reaction TaCp(CO)2* → Ta(CO)2* + (Cp)* on N-terminated ε-TaN(10-11) | rev-vdW-DF2 (remark: a much lower path may exist) | Ta-C distance in the transition state (breaking bond) 2.64 Å | magnitude of the transition state's imaginary frequency (rigid slab) 83 cm-1 | net Bader charge on the adsorbate in the transition state -1.26 e | zero-point correction to the forward barrier -0.11 eV